We ran hybrid DFT (HSE06) on CsAlTe2 (C2/c) and found that its energy of formation is -0.99 eV/atom.